PBEsol ΔSCF on r2SCAN+rVV10 geometries predicts that a surface Hf atom (bonded to H and 6 O; 0.9 Å below the adsorbate-free surface's top heavy atom) beside intact adsorbed SiH(NMe2)3 on bare monoclinic HfO2(-111) (coverage 0.76 per nm²) (remark: its lab check passed, but had no case like this; less sure for a transition metal in a compound) has a Hf 4f7/2 binding energy shift relative to the substrate peak of -0.32 eV.